{"formula": "Ru", "sg": "P6_3/mmc", "case": "interstitial B atom, supercell size: 96 sites", "xc": "r²SCAN", "remark": "not checked against measurements", "stabilization energy relative to B sitting off-center in the Ru vacancy (positive if more stable, any replaced atom going to the bulk) [eV]": 1.06}